{"formula": "SnGa4", "sg": "C2/m", "xc": "r²SCAN", "400–700 nm absorption cross section per volume of a sphere in water in the small-particle limit [μm²/μm³]": 7.6, "700–1350 nm absorption cross section per volume of a sphere in water in the small-particle limit [μm²/μm³]": 1.7}
{"formula": "Ir2Mg3La", "sg": "C2/m", "xc": "r²SCAN", "400–700 nm absorption cross section per volume of a sphere in water in the small-particle limit [μm²/μm³]": 16, "700–1350 nm absorption cross section per volume of a sphere in water in the small-particle limit [μm²/μm³]": 4.8}